Computed values

Within r2SCAN meta-GGA, the amorphous Al2O3/Nb3Ni interface (remark: a learned potential made the glass) is found to have a work function of the parted electrode of 3.957 eV and a unrelaxed work of separation of 2.532 J/m².
In3Si on amorphous HfO2 was studied in r2SCAN meta-GGA (remark: a learned potential made the glass), where its work function of the parted electrode equals 4.047 eV and its unrelaxed work of separation equals 0.621 J/m².
Within r2SCAN meta-GGA, InZn on amorphous Al2O3 (remark: a learned potential made the glass) is found to have a work function of the parted electrode of 3.999 eV and a unrelaxed work of separation of 0.544 J/m².
Within r2SCAN meta-GGA, the amorphous HfO2/crystalline Ti3Nb interface (remark: a learned potential made the glass) is found to have a work function of the parted electrode of 3.973 eV and a unrelaxed work of separation of 4.230 J/m².
Within r2SCAN meta-GGA, the amorphous HfO2/crystalline Ni3Pd interface, with 2 interfacial O atoms per nm² (remark: a learned potential made the glass) is found to have a work function of the parted electrode of 5.412 eV and a unrelaxed work of separation of 1.858 J/m².
PbTc on amorphous ZrO2 was studied in r2SCAN meta-GGA (remark: a learned potential made the glass), where its work function of the parted electrode equals 3.920 eV and its unrelaxed work of separation equals 0.296 J/m².
the amorphous HfO2/crystalline Re3Mo interface, with 7 interfacial O atoms per nm² was studied in r2SCAN meta-GGA (remark: a learned potential made the glass), where its work function of the parted electrode equals 5.704 eV and its unrelaxed work of separation equals 2.607 J/m².
MoRu on amorphous Al2O3 was studied in r2SCAN meta-GGA (remark: a learned potential made the glass), where its work function of the parted electrode equals 4.222 eV and its unrelaxed work of separation equals 1.934 J/m².
Within r2SCAN meta-GGA, the amorphous HfO2/crystalline Ta3MoN4 interface, with 2 interfacial O atoms per nm² (remark: a learned potential made the glass) is found to have a work function of the parted electrode of 5.144 eV and a unrelaxed work of separation of 4.309 J/m².
the amorphous Al2O3/crystalline IrNb interface was studied in r2SCAN meta-GGA (remark: a learned potential made the glass), where its work function of the parted electrode equals 4.242 eV and its unrelaxed work of separation equals 3.157 J/m².
crystalline TaYN2 on amorphous ZrO2 with 2 O/nm² between them was studied in r2SCAN meta-GGA (remark: a learned potential made the glass), where its work function of the parted electrode equals 4.221 eV and its unrelaxed work of separation equals 4.342 J/m².
Within r2SCAN meta-GGA, the amorphous Al2O3/crystalline TaTc interface (remark: a learned potential made the glass) is found to have a work function of the parted electrode of 4.549 eV and a unrelaxed work of separation of 3.171 J/m².